Computed values

According to r2SCAN+rVV10, NbSeS<sub>2</sub> (P2<sub>1</sub>/m) has an E<sub>compound</sub> − E<sub>competing</sub> phases of 30 meV atom⁻¹ and a density of states at the Fermi level of 0.30 per eV per atom.
According to a fit to the RPA's screening (on r2SCAN's bands), InTeI (P3m1) has an inverse screening radius of 1.11 Å⁻¹.
According to r²SCAN, Li<sub>3</sub>TaO<sub>4</sub> (lithium orthotantalate) (C2/m) has a calculated density of 6.00 g/cc and a cohesive energy per atom of 5.72 eV/atom.
At the r2SCAN, for one domain at 0 K level, LiGaCl<sub>4</sub> (lithium tetrachlorogallate) (I-4) shows an absolute value of the piezoelectric charge constant d<sub>33</sub> along the c axis of 0.0 pC/N.
According to r2SCAN+D3, BiI<sub>2</sub>Br (Pnma) has a net spin moment of 0.00 Bohr magnetons per atom.
At the r²SCAN level, Cr<sub>3</sub>AlSi<sub>5</sub> (C2) shows a largest atomic magnetic moment of 0.43 μ_B, a spontaneous magnetization of 0.11 T, an absolute DOS spin polarization at E<sub>F</sub> of 96 % and an energy gain of the FM state over the most stable alternative spin configuration of 4 meV per magnetic atom.
According to HSE06, PbIF (P4/nmm) has a net spin moment of 0.00 Bohr magnetons per atom.
According to r2SCAN, for the best-conducting or the mean polarisation, MgBe13 (Fm-3c) (remark: above a zero of ε1 at 0.73 eV that is too damped to count) has a lowest plasmon energy ħω_p (highest-conductivity or averaged polarization) of 18.01 eV.
At the r²SCAN level, BaSrTl<sub>6</sub> (P-6m2) shows a photon-energy span of the hyperbolic band of 0.00 eV, a C*<sub>ab</sub> of 3, a color coordinate L* of 87, an a* of 0.00, a CIE 1976 colour parameter b* of 3 and a minimum plasma energy over polarizations of 3.66 eV.
According to r2SCAN+U, In<sub>3</sub>CrO<sub>6</sub> (R3) has an electron effective mass of 0.28 m_0.
At the r²SCAN level, TlBrO<sub>3</sub> (R3m) shows a static relative permittivity of 16.8.
According to r²SCAN, BaSrNb<sub>2</sub>O<sub>7</sub> (Cmc2<sub>1</sub>) has an inverse effective permittivity 1/ε(∞) − 1/ε(0) for cooling by polar phonon emission of 0.2067.
At the the Wannier-Mott model (on r2SCAN's masses and permittivity) level, chalcopyrite LiInTe2 (I-42d) shows an effective Bohr radius of the Mott-Wannier exciton of 21.8 Å and an exciton binding energy E<sub>b</sub> (Wannier–Mott model) of 0.052 eV.
At the HSE06 level, Th<sub>2</sub>N<sub>2</sub>S (P-3m1) shows a computed minimum direct band gap of 2.61 eV.
At the an optimally tuned hybrid (PBE-based) level, KAgTe (P4/nmm) shows an optimally tuned α<sub>SR</sub> of 34.7 % and a second central moment of the Wannier function used in the tuning procedure of 2.99 Å².
At the PBE level, CaBi (P6<sub>3</sub>/mmc) shows a calculated density of 5.85 g/cc, an E<sub>compound</sub> − E<sub>competing</sub> phases of 12 meV atom⁻¹, a cohesive energy per atom of 2.99 eV/atom and a density of states at the Fermi level of 0.30 per eV per atom.
According to r²SCAN, MnRhAl2 (P4/mmm) has a V/N of 13.5 Å^3/atom.
At the r²SCAN level, LiMg3Au4Ge4 (P-43m) shows a principal plasma energy ratio ħω_p,mid/ħω_p,max of 1.
At the r²SCAN level, Ni<sub>5</sub>InP (P4/mmm) shows a formation energy E<sub>f</sub> of the most favorable swap defect between two different elements of 2.23 eV.
According to r2SCAN+rVV10, BiBr (bismuth monobromide) (C2/m) has an electron effective mass of 0.24 m_0.
At the r2SCAN+rVV10 level, monoclinic LiYO<sub>2</sub> shows a net spin moment of 0.00 Bohr magnetons per atom.
At the r²SCAN level, Li<sub>2</sub>VO<sub>3</sub>(OH) (Pmn2<sub>1</sub>) shows a V/N of 10.8 Å^3/atom.
According to r²SCAN, Sr<sub>2</sub>Mg<sub>15</sub>Hg<sub>2</sub> (R-3m) has a calculated density of 3.28 g/cc, an E<sub>compound</sub> − E<sub>competing</sub> phases of 58 meV atom⁻¹, a cohesive energy per atom of 1.67 eV/atom and a density of states at the Fermi level of 0.45 per eV per atom.
At the r2SCAN, for the best-conducting or the mean polarisation level, PdBi (P6<sub>3</sub>/mmc) shows a lowest plasmon energy ħω_p (highest-conductivity or averaged polarization) of 10.99 eV.
At the r²SCAN level, Ba(N<sub>3</sub>)Cl (P2<sub>1</sub>/m) shows a calculated density of 3.67 g/cc, an E<sub>compound</sub> − E<sub>competing</sub> phases of 15 meV atom⁻¹ and a cohesive energy per atom of 4.62 eV/atom.
At the r²SCAN level, NaLi<sub>6</sub>TaO<sub>6</sub> (R-3m) (remark: without LO-TO splitting) shows a top zone-centre optical mode of 745 cm^-1.
According to r2SCANh, LiBa<sub>2</sub>Fe<sub>2</sub>N<sub>3</sub> (C2/c) has a r2SCANh band gap of 1.40 eV and a ΔE<sub>g</sub> (smallest vertical gap minus band gap, r²SCANh) of 0.09 eV.
At the r2SCAN, of the electrons alone, at long wavelengths level, LiBiSe<sub>2</sub> (R-3m) shows a refractive index n of 3.254 and a Δn of 0.609.
According to r2SCAN+rVV10, from the optical spectrum, BaTl2Se (P4/mmm) has a ħω_p (Drude) of 4.44 eV.
At the r2SCAN+rVV10 level, LiIn<sub>3</sub>Bi (R3m) shows a photon-energy span of the hyperbolic band of 0.19 eV, a C*<sub>ab</sub> of 8, a color coordinate L* of 71, an a* of 5, a CIE 1976 colour parameter b* of -7 and a minimum plasma energy over polarizations of 1.94 eV.
At the r²SCAN level, SnSe (tin(II) selenide) (P2<sub>1</sub>3) shows a ΔH<sub>f</sub> of -0.41 eV/atom. Experimentally, SnSe (Pnma) has a formation enthalpy of -88.7 kJ/mol (298.15 K).
At the an optimally tuned hybrid (PBE-based) level, YHfTaO<sub>6</sub> (C2/c) shows an optimally tuned α<sub>SR</sub> of 27.3 % and a second central moment of the Wannier function used in the tuning procedure of 1.11 Å².